Calculated properties

amorphous HfO2 with 6.7 OH per nm², HfCl4 adsorbed on a full inhibitor layer of octylphosphonic acid (bound by OctPO3H2 + OH* → PC8H17O3* + H* + H2O; 5.0 per nm²), 1.19 nm² cell
functional: optB88-vdW//r2SCAN+rVV10
remark: not checked against measurements; one patch of a glass that a learned potential made; the reference layer relaxed to a lower form
molecular adsorption energy (negative if bound): -0.49 eV